formula, case, method, remark, result
pair of neutral Fe and Nb atoms in vacuum, "lowest-energy electronic solution found, vs. two non-interacting atoms", scalar-relativistic LDA, not checked against measurements, interaction energy (0.6 Å apart) 955.6 eV; interaction energy (0.7 Å apart) 519.9 eV; interaction energy (0.8 Å apart) 283.6 eV; interaction energy (0.9 Å apart) 158.6 eV; interaction energy (1 Å apart) 89.65 eV; interaction energy (1.1 Å apart) 49.71 eV
pair of neutral H and Hg atoms in vacuum, "lowest-energy electronic solution found, vs. two non-interacting atoms", scalar-relativistic PBE0, not checked against measurements, interaction energy (0.7 Å apart) 45.22 eV; interaction energy (0.8 Å apart) 26.84 eV; interaction energy (0.9 Å apart) 16.03 eV; interaction energy (1 Å apart) 9.458 eV; interaction energy (1.1 Å apart) 5.387 eV; interaction energy (1.2 Å apart) 2.860 eV
pair of neutral Li and C atoms in vacuum, "lowest-energy electronic solution found, vs. two non-interacting atoms", scalar-relativistic LDA, not checked against measurements, interaction energy (0.05 Å apart) 3907.4 eV; interaction energy (0.07 Å apart) 2527.5 eV; interaction energy (0.1 Å apart) 1548.2 eV; interaction energy (0.125 Å apart) 1118.7 eV; interaction energy (0.15 Å apart) 845.4 eV; interaction energy (0.2 Å apart) 521.1 eV
pair of neutral V and Ni atoms in vacuum, "lowest-energy electronic solution found, vs. two non-interacting atoms", scalar-relativistic MP2, not checked against measurements, interaction energy (0.6 Å apart) 559.3 eV; interaction energy (0.7 Å apart) 304.3 eV; interaction energy (0.8 Å apart) 174.9 eV; interaction energy (0.9 Å apart) 102.6 eV; interaction energy (1 Å apart) 59.02 eV; interaction energy (1.1 Å apart) 32.19 eV
pair of neutral Mg and Mo atoms in vacuum, "lowest-energy electronic solution found, vs. two non-interacting atoms", scalar-relativistic r²SCAN, not checked against measurements, interaction energy (0.5 Å apart) 1007.7 eV; interaction energy (0.6 Å apart) 558.2 eV; interaction energy (0.7 Å apart) 334.6 eV; interaction energy (0.8 Å apart) 215.8 eV; interaction energy (0.9 Å apart) 144.1 eV; interaction energy (1 Å apart) 97.35 eV
pair of neutral H and Ir atoms in vacuum, "lowest-energy electronic solution found, vs. two non-interacting atoms", scalar-relativistic LDA, "not checked against measurements; lacks spin-orbit coupling, which matters here", interaction energy (1 Å apart) 3.948 eV; interaction energy (1.1 Å apart) 0.191 eV; interaction energy (1.2 Å apart) -2.019 eV; interaction energy (1.3 Å apart) -3.253 eV
an isolated pair of neutral P and Sb atoms, "lowest electronic state found, relative to the separate atoms", scalar-relativistic ωB97M-V, not checked against measurements, interaction energy (2.2 Å apart) -3.442 eV
pair of neutral Ne and Rb atoms in vacuum, "lowest-energy electronic solution found, vs. two non-interacting atoms", scalar-relativistic r²SCAN, not checked against measurements, interaction energy (0.5 Å apart) 781.9 eV; interaction energy (0.6 Å apart) 460.0 eV; interaction energy (0.7 Å apart) 271.8 eV; interaction energy (0.8 Å apart) 163.5 eV; interaction energy (0.9 Å apart) 102.6 eV; interaction energy (1 Å apart) 67.59 eV
pair of neutral Co and I atoms in vacuum, "lowest-energy electronic solution found, vs. two non-interacting atoms", scalar-relativistic r²SCAN, not checked against measurements; r2SCAN's free Co atom has a configuration that isn't the lowest in CCSD(T), interaction energy (1 Å apart) 156.9 eV; interaction energy (1.1 Å apart) 97.78 eV; interaction energy (1.2 Å apart) 62.94 eV; interaction energy (1.3 Å apart) 39.94 eV; interaction energy (1.4 Å apart) 24.85 eV; interaction energy (1.5 Å apart) 15.06 eV
pair of neutral N and Cr atoms in vacuum, "lowest-energy electronic solution found, vs. two non-interacting atoms", scalar-relativistic r²SCAN, not checked against measurements, interaction energy (0.1 Å apart) 12037.0 eV; interaction energy (0.125 Å apart) 8405.9 eV; interaction energy (0.15 Å apart) 6143.1 eV; interaction energy (0.2 Å apart) 3541.0 eV; interaction energy (0.25 Å apart) 2191.7 eV; interaction energy (0.3 Å apart) 1442.2 eV
an isolated pair of neutral As and Bi atoms, "lowest electronic state found, relative to the separate atoms", scalar-relativistic PBE0, not checked against measurements, interaction energy (0.35 Å apart) 9420.2 eV; interaction energy (0.4 Å apart) 6514.7 eV; interaction energy (0.45 Å apart) 4604.2 eV; interaction energy (0.5 Å apart) 3284.4 eV; interaction energy (0.6 Å apart) 1762.6 eV; interaction energy (0.7 Å apart) 1022.6 eV
pair of neutral Rb and W atoms in vacuum, "lowest-energy electronic solution found, vs. two non-interacting atoms", scalar-relativistic LDA, not checked against measurements, interaction energy (0.8 Å apart) 567.9 eV; interaction energy (0.9 Å apart) 352.3 eV; interaction energy (1 Å apart) 222.4 eV
an isolated pair of neutral C and Co atoms, "lowest electronic state found, relative to the separate atoms", scalar-relativistic CCSD(T), not checked against measurements, interaction energy (0.8 Å apart) 48.08 eV; interaction energy (0.9 Å apart) 25.01 eV; interaction energy (1 Å apart) 12.29 eV; interaction energy (1.1 Å apart) 4.954 eV; interaction energy (1.2 Å apart) 0.666 eV; interaction energy (1.3 Å apart) -1.730 eV
pair of neutral Ag and La atoms in vacuum, "lowest-energy electronic solution found, vs. two non-interacting atoms", scalar-relativistic r²SCAN, not checked against measurements, interaction energy (0.35 Å apart) 9567.1 eV; interaction energy (0.4 Å apart) 6666.7 eV; interaction energy (0.45 Å apart) 4795.8 eV; interaction energy (0.5 Å apart) 3527.6 eV; interaction energy (0.6 Å apart) 1958.6 eV; interaction energy (0.7 Å apart) 1139.2 eV
pair of neutral Ni and Tc atoms in vacuum, "lowest-energy electronic solution found, vs. two non-interacting atoms", scalar-relativistic MP2, "not checked against measurements; less sure, as one determinant describes the pair poorly; far from CCSD(T), as second order isn't enough", interaction energy (1.3 Å apart) 20.67 eV; interaction energy (1.4 Å apart) 10.26 eV; interaction energy (1.6 Å apart) 1.503 eV
pair of neutral Ti and Cr atoms in vacuum, "lowest-energy electronic solution found, vs. two non-interacting atoms", scalar-relativistic PBE0, not checked against measurements, interaction energy (1.1 Å apart) 30.45 eV; interaction energy (1.2 Å apart) 16.86 eV; interaction energy (1.3 Å apart) 8.765 eV; interaction energy (1.4 Å apart) 4.121 eV; interaction energy (1.5 Å apart) 1.863 eV; interaction energy (1.6 Å apart) 0.702 eV
pair of neutral Ne and Tl atoms in vacuum, "lowest-energy electronic solution found, vs. two non-interacting atoms", scalar-relativistic Hartree-Fock, not checked against measurements, interaction energy (0.6 Å apart) 701.5 eV; interaction energy (0.7 Å apart) 414.4 eV; interaction energy (0.8 Å apart) 256.0 eV
pair of neutral Ar and W atoms in vacuum, "lowest-energy electronic solution found, vs. two non-interacting atoms", scalar-relativistic ωB97M-V, "not checked against measurements; lacks spin-orbit coupling, which matters here", interaction energy (2.8 Å apart) 0.263 eV; interaction energy (3 Å apart) 0.160 eV; interaction energy (3.25 Å apart) 0.092 eV
pair of neutral Mg and Ru atoms in vacuum, "lowest-energy electronic solution found, vs. two non-interacting atoms", scalar-relativistic ωB97M-V, not checked against measurements, interaction energy (1.1 Å apart) 57.97 eV; interaction energy (1.2 Å apart) 37.10 eV; interaction energy (1.3 Å apart) 24.16 eV; interaction energy (1.4 Å apart) 15.94 eV; interaction energy (1.5 Å apart) 10.23 eV; interaction energy (1.6 Å apart) 6.499 eV
pair of neutral Y and Re atoms in vacuum, "lowest-energy electronic solution found, vs. two non-interacting atoms", scalar-relativistic PBE0, "not checked against measurements; lacks spin-orbit coupling, which matters here", interaction energy (1.8 Å apart) 1.436 eV; interaction energy (2 Å apart) -1.230 eV; interaction energy (2.2 Å apart) -2.127 eV
pair of neutral He and I atoms in vacuum, "lowest-energy electronic solution found, vs. two non-interacting atoms", scalar-relativistic Hartree-Fock, not checked against measurements, interaction energy (2.4 Å apart) 0.335 eV; interaction energy (2.6 Å apart) 0.175 eV; interaction energy (2.8 Å apart) 0.090 eV; interaction energy (3 Å apart) 0.045 eV
pair of neutral Cr and Mo atoms in vacuum, "lowest-energy electronic solution found, vs. two non-interacting atoms", scalar-relativistic ωB97M-V, not checked against measurements, interaction energy (0.25 Å apart) 10319.5 eV; interaction energy (0.3 Å apart) 6819.8 eV; interaction energy (0.35 Å apart) 4543.8 eV; interaction energy (0.4 Å apart) 3161.2 eV; interaction energy (0.45 Å apart) 2269.8 eV; interaction energy (0.5 Å apart) 1662.4 eV
pair of neutral Mg and As atoms in vacuum, "lowest-energy electronic solution found, vs. two non-interacting atoms", scalar-relativistic ωB97M-V, not checked against measurements, interaction energy (0.2 Å apart) 7592.2 eV; interaction energy (0.25 Å apart) 4783.5 eV; interaction energy (0.3 Å apart) 3132.7 eV; interaction energy (0.35 Å apart) 2123.4 eV; interaction energy (0.4 Å apart) 1485.5 eV; interaction energy (0.45 Å apart) 1073.7 eV
pair of neutral Ne and Cu atoms in vacuum, "lowest-energy electronic solution found, vs. two non-interacting atoms", scalar-relativistic PBE0, not checked against measurements, interaction energy (0.15 Å apart) 9818.8 eV; interaction energy (0.2 Å apart) 5584.4 eV; interaction energy (0.25 Å apart) 3525.3 eV; interaction energy (0.3 Å apart) 2370.0 eV; interaction energy (0.35 Å apart) 1591.2 eV; interaction energy (0.4 Å apart) 1092.8 eV